Calculated properties

## gas-phase DEA reaction MoCl<sub>5</sub>(NH<sub>2</sub>) + e⁻ → MoCl<sub>4</sub>(NH<sub>2</sub>)⁻ + Cl
PBE0-D3(BJ)//ωB97X-D3(BJ) results
remark: not checked against measurements
thermodynamic energy threshold E<sub>thr</sub> at 0 K: -2.52 eV

## the gas-phase oxidative addition Ni(PF3)3 + NH3 → NiH(NH2)(PF3)3
ωB97X-D3(BJ) results
remark: a species has a lower, rearranged form; a species is a high-lying triplet, not what would really form
entropy of reaction at 298 K and 1 bar: -123.0 J/(mol K)
zero-point energy correction to the reaction enthalpy: -9.5 kJ/mol

## 180° domain wall on (010) in polar orthorhombic (Pca21) HfO<sub>2</sub>, with the tetragonal pattern kept and the polar layers shifted by half a cell
r2SCAN+rVV10 results
remark: not checked against measurements
domain-wall energy: 404 mJ/m²
rigid-wall hopping barrier for one step, O staying in its cation tetrahedron: 82.0 mJ/m²
difference in polarization between the two sides of the wall, O staying in its cation tetrahedron: 108.0 μC/cm²
dilatation normal to the domain wall: 8 pm

## MFM capacitor at V = 0 (film: Pca21 Hf<sub>0.5</sub>Zr<sub>0.5</sub>O<sub>2</sub> (001), both electrodes: TiN (111) with Ti termination), 8 cation planes thick, ordered alloy, rock-salt TiN strained to fit the film, abrupt single-domain model, polarization counted from cubic fluorite, with 1/6 O added for each outermost cation at its top interface, polarized toward the top interface
LDA on r2SCAN+rVV10 geometries results
remark: not checked against measurements; sensitive to spin
through-thickness electric field in the film (positive along P, negative against it): 0.2 MV/cm

## amorphous InGaZnO_x (In/Ga/Zn molar ratio 1/4/1), O atom (bonded to 3 Ga; 3.27 Å from the defect) at an O vacancy (charge 0; the missing O was bonded to 3 Ga; nearest metals Ga at 1.6 Å, Ga at 1.7 Å, Ga at 2.4 Å, Ga at 2.8 Å and Ga at 3.2 Å)
r2SCAN results
remark: not checked against measurements; a learned potential made the glass; with the core hole its sign may differ
initial-state chemical shift of the O 1s binding energy from its mean in the defect-free film: 0.07 eV
initial-state contribution to the O 1s binding energy shift, referenced to the same atom with no defect present: -0.08 eV

## SiO<sub>2</sub> (amorphous, 4.1 surface OH per nm²), C atom (in a molecule with no bond to the surface; bonded to H, 2 C and Ru; one of 4 alike) of intact adsorbed tricarbonyl(1,3-cyclohexadiene)ruthenium, coverage 0.69 per nm²
PBEsol ΔSCF on r2SCAN+rVV10 geometries results
remark: its lab check passed, but had no case like this; one small patch, and a learned potential made the glass; the surface is metastable, as it has a lower form
C 1s core-electron binding energy (CEBE) from the adsorbate-free substrate's vacuum level on a scale anchored to one measured line: 289.91 eV

## N_O in amorphous In-Zn oxide (In:Zn = 2:1), at an O site originally bonded to In at 2.05 Å, In at 2.11 Å, In at 2.13 Å
DD-PBE0 results
remark: a learned potential made the glass; not checked against measurements, and a related check on crystals missed; a single hole may be bound too weakly; one site in one model
(+1/0) level's depth below the conduction band minimum: 0.94 eV
(0/−1) level's depth below the conduction band minimum: 0.62 eV
(+1/0) level relative to the valence band maximum: 1.68 eV
(0/−1) level relative to the valence band maximum: 2.00 eV

## Ruddlesden-Popper Ba2HfO4, (001) film at +2% biaxial strain, space group I4/mmm, the ideal Ruddlesden-Popper cell's axes a ≤ b
r2SCAN+rVV10 results
remark: not checked against measurements; functionals give different space groups
lattice constant a: 4.235 Å
b-axis length: 4.235 Å
unit-cell edge length c: 13.262 Å
volume per formula unit: 118.94 Å³
mean octahedron–anion–octahedron bond angle: 180.0 °

## gaseous AlI3, 10 Pa in 100 Pa of N2
unimolecular rate theory on CCSD(T)//PBE0-D3(BJ) results
remark: the same calculation in ωB97M-V missed its lab check on main-group rates; faster routes may be missing
common logarithm of the upper bound to the total one-step unimolecular thermal decomposition rate in s⁻¹ at 100 °C: -31.8
common logarithm of the upper bound to the total one-step unimolecular thermal decomposition rate in s⁻¹ at 200 °C: -21.9
common logarithm of the upper bound to the total one-step unimolecular thermal decomposition rate in s⁻¹ at 300 °C: -16.1
common logarithm of the upper bound to the total one-step unimolecular thermal decomposition rate in s⁻¹ at 400 °C: -12.0

## Si–H bond-breaking reaction of SiGe with HF in aqueous media (cluster model: Si(GeH<sub>3</sub>)(OH)<sub>2</sub>–H), 3 further explicit waters, etchant at 1 mol/L, an alternative to the lowest path found, associative path
DLPNO-CCSD(T)/CBS//B3LYP-D4 plus ωB97M-V/SMD solvation results
remark: this method missed its lab check; a structure keeps a stray imaginary mode
maximum Gibbs energy rise from the reactants or any minimum to a later transition state at 25 °C: 79.9 kJ/mol

## Ir(111) with one fcc-bound O atom per four top-layer Ir atoms (2×2 periodicity), surface Ir atom (bonded to 9 Ir, and to O of the adsorbate; 1.2 Å below the adsorbate-free surface's top heavy atom; one of 2 alike) beside reacted Si(OEt)4 (split into C6H15O3Si (on Ir and O) and C2H5O (on Ir)), coverage 0.98 per nm²
r2SCAN ΔSCF on r2SCAN+rVV10 geometries results
remark: its lab check passed, but had no case like this; other products may be lower
iridium 4f7/2 electron binding energy below the Fermi level after calibration against a single experimental peak: 60.69 eV
Ir 4f7/2 core-level shift with respect to the substrate line: -0.11 eV
initial-state contribution to the substrate-referenced iridium 4f7/2 binding-energy shift: -0.14 eV
relaxation contribution to the Ir 4f7/2 chemical shift with respect to the substrate peak: 0.03 eV

## aqueous ligand substitution [MoO<sub>2</sub>(OH)<sub>2</sub>(H<sub>2</sub>O)] + H<sub>2</sub>O<sub>2</sub> → [MoO<sub>2</sub>(O<sub>2</sub>)(H<sub>2</sub>O)<sub>2</sub>] + H<sub>2</sub>O, ligand, in any protonation state: peroxide
r2SCAN-D4/SMD//B3LYP-D4 with 12 explicit outer waters results
remark: not checked against measurements, and ωB97M-V/SMD's mean absolute error on binding constants is 1.8 log units
common logarithm of the reaction equilibrium constant at 25 °C: 7.5

## monoclinic Ga<sub>2</sub>O<sub>3</sub>, substitutional silver impurity at the gallium site, in its lowest form at each charge
DD-r2SCAN results
remark: the supercell may bias an open shell's anisotropy; not checked against measurements
algebraically smallest eigenvalue of P<sub>ij</sub>, the elastic dipole tensor, in the 0 charge state (positive if the crystal expands): 6.9 eV
intermediate principal elastic dipole component, charge 0 (sign convention: positive = expansive): 8.7 eV
maximum eigenvalue of the elastic dipole tensor P<sub>ij</sub> for q = 0 (positive = expansive): 9.8 eV

## the gas-phase dissociative ionization e⁻ + Rh(acac)2 → Rh(acac)⁺ + acac + 2 e⁻, acac: acetylacetonato
ωB97M-V//ωB97X-D3(BJ) results
remark: not checked against measurements
thermodynamic energy threshold E<sub>thr</sub> at 0 K: 10.92 eV

## amorphous InGaZnO_x (In/Ga/Zn molar ratio 1/3/2), O atom (bonded to 1 In, 1 Ga and 1 Zn; 2.70 Å from the defect) at an O vacancy holding one H (charge +1; as H on metal; the missing O was bonded to 2 Ga and 1 Zn; nearest metals Ga at 2.0 Å, Ga at 2.0 Å, Zn at 2.9 Å, Ga at 3.2 Å and Ga at 3.3 Å)
HSE06 on r2SCAN geometries results
remark: such values missed their lab check; a learned potential made the glass
¹⁷O QCC (C_Q): 5.39 MHz

## aqueous conversion of [Ta(NH2O)(OH)4(H2O)] (distorted pentagonal bipyramidal, singlet, ligand bound by 1 O on N and 1 amine N) to [Ta(NH2OH)(OH)5] (octahedral, singlet, ligand bound by 1 amine N, protonated at O on N), balanced by liquid water; ligand, in any protonation state: hydroxylamine
PBE0-D3(BJ)/SMD//B3LYP-D4 with no outer waters results
remark: not checked against measurements
standard ΔG at 25 °C: 13.9 kJ/mol

## a-InGaZnO<sub>4</sub> model prepared by cooling at 3 K/ps, Ga atom (bonded to 4 O at 1.84 to 1.86 Å), defect-free, quenched sample 1
LAK on r2SCAN geometries results
remark: such values missed their lab check; a learned potential made the glass
NQCC C_Q for Ga-71: 18.1 MHz

## O-vacancy defect near the interface of an amorphous Al<sub>2</sub>O<sub>3</sub> film on amorphous InGaZn<sub>4</sub>O<sub>7</sub>, 1.0 Å into the amorphous InGaZn4O7 from interface 1, at a site bonded to 1 Al + 2 Ga + 1 Zn
HSE06 results
remark: one site in one model; one charge is only metastable; the glass itself may hold the carrier; not converged with the cell's size; a lower structure may be missing; this method missed its lab check
thermodynamic transition level ε(+2/+1) relative to the valence band maximum of amorphous InGaZn<sub>4</sub>O<sub>7</sub>: 3.21 eV
(+2/+1) charge transition level below the CBM of amorphous InGaZn<sub>4</sub>O<sub>7</sub>: -0.74 eV
thermodynamic transition level ε(+2/+1) relative to the valence band maximum of amorphous Al<sub>2</sub>O<sub>3</sub>: 3.03 eV
(+2/+1) charge transition level below the CBM of amorphous Al<sub>2</sub>O<sub>3</sub>: 2.40 eV
thermodynamic transition level ε(+2/0) relative to the valence band maximum of amorphous InGaZn<sub>4</sub>O<sub>7</sub>: 2.54 eV
(+2/0) charge transition level below the CBM of amorphous InGaZn<sub>4</sub>O<sub>7</sub>: -0.07 eV

## bromine-terminated silicon (100) in the 2×1 reconstruction (one Br at each end of every dimer), one impact of a neutral 15 eV Ar atom, incident along the normal, on a line that passes 0.93 Å from Br 2.1 Å above the top and 0.70 Å from Si at the top, slab at 0 K, depths below the host's highest atom, negative above it
r2SCAN molecular dynamics results
remark: one trajectory, not a mean
ΔE<sub>pot</sub>(t = 51 fs): 1.63 eV
ΔE<sub>pot</sub>(t = 63.3 fs): 1.97 eV
ΔE<sub>pot</sub>(t = 76 fs): 3.49 eV
ΔE<sub>pot</sub>(t = 90.4 fs): 5.59 eV
ΔE<sub>pot</sub>(t = 123.4 fs): 5.40 eV
ΔE<sub>pot</sub>(t = 138.4 fs): 6.61 eV

## aqueous half-reaction [Pt(OH)4(H2O)2] + 2 e⁻ ⇌ [Pt(OH)4]²⁻ + 2 H2O
DLPNO-CCSD(T)/CBS//B3LYP-D4 plus ωB97M-V/SMD solvation with no outer waters and a literature proton hydration energy results
remark: the same calculation in ωB97M-V/SMD missed its lab check; the method's mean absolute error on like measurements is 0.29 V
standard reduction potential vs. SHE: 0.36 V

## Mn at the (10-12)[1-210] symmetric tilt boundary in hexagonal close-packed Ru, substituting for Ru, 2.92 solute atoms per nm²
r2SCAN + Landauer transport results
remark: this method missed its lab check on pure metals' clean boundaries; what a magnetic solute adds depends strongly on the functional; the functionals differ on the solute's moment; may not be converged
Δγ<sub>GB</sub> (specific resistance change from the clean GB): -0.002 fΩ m²
AR: 0.542 fΩ m²
mean electron reflectivity: 48.5 %
Landauer conductance per unit area: 0.8950 ×10¹⁵ S/m²

## LaF<sub>3</sub>(0001) surface, ligand transfer F* + BCl3 → Cl* + BFCl2, which hands Cl to a top La atom (originally bonded to 9 F), 1.33 nm² cell
transition-state theory on r2SCAN+rVV10 results
remark: this method missed its lab check on barriers; the products lie above the transition state
log10 of the rate constant (s⁻¹) from the adsorbed state at 150 °C: 8.0
log10 of the rate constant (s⁻¹) from the adsorbed state at 250 °C: 8.9
log10 of the rate constant (s⁻¹) from the adsorbed state at 350 °C: 9.5

## 3C-SiC, substitutional bismuth impurity at the carbon site
r2SCAN with HSE06 band edges results
remark: a further charge may be stable; this method missed its lab check
highest stable charge state: 2 e
lower limit of the stable charge states: 0.00 e

## adsorbed RuO<sub>4</sub> on bare Mo(110), coverage 0.89 per nm², intact
rev-vdW-DF2 results
remark: partly dissociated, with a bond stretched by over 18%; at best metastable, as a reacted form is lower in r2SCAN+rVV10
d<sub>min</sub>(O_ads-Mo_surf): 2.08 Å